Calculated properties

[r2SCAN ΔSCF on r2SCAN+rVV10 geometries] Si(100)-(2×1):Cl with Cl–Si–Si–Cl dimers, C atom (in C2H5; bonded to 3 H and C) of reacted GaEt3 (split into C4H10ClGa (with Cl from the slab, with no bond to the surface) and C2H5 (on Si)), adsorbed at a surface density of 0.85 × 10¹⁴ per cm² (remark: its lab check passed, but had no case like this; other products may be lower): C 1s XPS peak position on a binding-energy scale zeroed at the adsorbate-free surface's vacuum level and calibrated with one measured line = 289.62 eV
[HSE06 on r2SCAN geometries] InGaZnO4 (amorphous, low density, 4.75 g/cm³), O atom (of a hydroxyl; neighbours In at 2.08 Å (which has 4 O), In at 2.18 Å (6 O); H at 0.977 Å; 0.98 Å from the defect) at interstitial H (charge -1; as a hydroxyl; nearest metals In at 2.6 Å, Zn at 2.7 Å, In at 2.7 Å, Ga at 3.0 Å and Ga at 3.1 Å) (remark: such values missed their lab check; a learned potential made the glass; metals trap two of the electrons, and in HSE06 such forms are almost never as stable as charge +1; the sign means little, as η is near 1): C_Q(¹⁷O) = 6.06 MHz, quadrupolar asymmetry parameter ηQ = 1